- Mg5ZnS2Te4 (P3m1): PBEsol θD^el 215.7 K
- BaAu2 (Cmmm): BLYP calculated energy gap 0.00 eV
- Zr2MoSi2 (C2/m): MACE-MPA-0 (machine-learned potential) heat of formation -0.70 eV atom⁻¹
- Sr4MgZnSb4 (Cm), (001) in-plane biaxial strain of -0.75%: PET-OMAD-S (machine-learned potential) energy relative to the unstrained structure 0.750 meV per atom, half-trace of the in-plane stress tensor (compression negative) -0.506 GPa
- HfTiTa2Se2Te6 (P1): HSE06+D3(BJ) near-Fermi-level density of states (DOS, window half-width ≈ 0.4 eV) 0.427 states/eV per atom
- Ga2Al6N6AsP (Cm), uniaxial ε_[100] = +3%, ε⊥ = 0: MACE-MPA-0 (machine-learned potential) energy relative to the unstrained structure 8.399 meV per atom, uniaxial stress (tension positive) 6.666 GPa
- CaBePH (P3m1): WC calculated energy gap 1.03 eV
- BiGaSO6 (P312): MS2 (remark: doubtful: it includes the strain energy of another functional's geometry) heat of formation -1.17 eV atom⁻¹
- A15 Mo3Sn (Pm-3n): PET-OMat-S (machine-learned potential) heat of formation 0.07 eV atom⁻¹
- Cs2LiCrH6 (P-3m1), lattice fixed to that of Rb2LiCrH6: PBEsol average nearest-neighbor distance 2.001 Å, average distance from the Cs site to its 18 nearest neighbors 3.267 Å
- zircon-type scandium orthovanadate (I41/amd): r2SCAN heat of formation -3.17 eV atom⁻¹
- BePb4SSe4 (I4/m): r2SCAN heat of formation -0.55 eV atom⁻¹
- Al2O3 (Pbcn): PBEsol electron band mass 0.36 mₑ
- LuInO3 (R3c), lattice fixed to that of LuBiO3: r2SCAN bulk modulus K 75 GPa
- Pb3Zn3Se4Te2 (P3m1): AM05 volume per atom 32.7 Å3/atom
- Ti2Ag (I4/mmm), -1.5% uniaxial strain along [001]: HSE06 volume per atom 17.1 Å3/atom
- SrNbF6 (Fm-3m): LDA GH 18.92 GPa, VRH-averaged elastic modulus E 51.95 GPa, elastic stiffness c11 187.0 GPa, elastic stiffness c12 8.93 GPa, elastic stiffness c44 0.98 GPa, ν_VRH 0.373
- KYbBr3 (Pm-3m), (111) in-plane biaxial strain of +1.5%: PBEsol (remark: 4f levels left out) half-trace of the in-plane stress tensor (compression negative) 0.455 GPa
- CFN (Imm2), 3 GPa: r²SCAN+D3(BJ) (remark: doubtful) directional harmonic mean hole mass ⟨1/mh*⟩⁻¹ 2.435 mₑ
- La2Rh4FeBi3 (P-4m2): MACE-MPA-0 (machine-learned potential) (remark: not the ground state) GH 19.65 GPa, VRH-averaged elastic modulus E 55.22 GPa, elastic stiffness c11 122.2 GPa, elastic stiffness c12 68.86 GPa, elastic stiffness c13 94.65 GPa, elastic stiffness c33 120.9 GPa
- Li4HfS4 (I-42m): PBEsol heat of formation -1.35 eV atom⁻¹
- In2Ga2SSe3 (Pm), -3.6% (001) biaxial strain, out-of-plane dimension fixed: vdW-DF-C09 electron band mass 0.18 mₑ
- Sc3CuO (Cmcm), 1.5 GPa: r2SCAN lattice constant a 3.285 Å, lattice constant b 11.25 Å, lattice parameter c 8.629 Å, D_calc 4.465 g cm⁻³, average nearest-neighbor distance 2.341 Å, shortest bond length from Cu to its first coordination sphere 2.692 Å
- ordered Mg0.2Hg0.8S (P3m1), ordering with P3m1 symmetry, 10% of pairs unlike: optB88-vdW (remark: doubtful: it includes the strain energy of another functional's geometry) relative energy vs. the P3m1 ordering with 20% heteroatomic pairs -0.852 meV per atom